Task: estimate the r2SCAN+SOC result for AgCl4F2FrSn (space group No. 5) (remark: doubtful: the cell and its end members may not have kept one structure).
Answer: mixing energy relative to FrAgSnF6 and FrAgSnCl6 in the P312 structure -24.55 meV per atom